Computed values

Task: estimate the GGA-PBEsol result for a (11-20) slab of CsBiF6 [No. 148] (12.0 Å film).
Answer: specific surface energy 0.07 J/m²

Q: What does r²SCAN give for the (111) surface of In [Im-3m] (5.5 Å film)?
A: The work function Φ is 4.20 eV.
In the lab, In (phase not stated) shows a work function of 4.12 eV (polycrystal or average over low-index faces).

Q: What does r²SCAN+D3(BJ) give for a nanosheet of NbSnS3Se [No. 8] (1 layer)?
A: The energy of cleavage is 0.32 J/m².

Q: What does GGA-PBE give for a neutral Ga_Sb center (next to 2 Ga and 2 In) in InGa2Sb3 [No. 8] (30-atom cell)?
A: The mean outward displacement of first-shell atoms from the defect site is -0.161 angstrom and the displacement d_max of the most displaced host atom is 0.249 angstrom.